DFT results

Calculations on the recoil ejection of Ru from the surface of uncovered Ru(10$\bar{1}$0) substrate (PKA: outermost Ru, 8 Ru-Ru bonds to the surface, recoil energy 17.2 eV at polar angle 50° from the outward normal, random unblocked azimuth, 0.92 nm² cell, 0 K, single MD trajectory) with r2SCAN molecular dynamics yield a maximum restoring force F$_{max}$ on Ru of 3.07 eV/Å, an upward displacement of the Ru atom at maximum force of 2.02 Å, a polar ejection angle θ as the Ru clears the surface of 80 degrees, an E$_{kin}$,∥(Ru) on clearing the surface of 8.54 eV, a slab kinetic energy as the Ru atom clears the surface of 0.52 eV and a largest displacement of any substrate atom when the ruthenium atom breaks free of the surface of 0.15 Å.